Simulation summary

Calculations on a two-dimensional (2D) nanosheet of Ga2InSe2Te (Cm) (1-layer slab) with rVV10 yield an average electron effective mass of 0.15 m_e.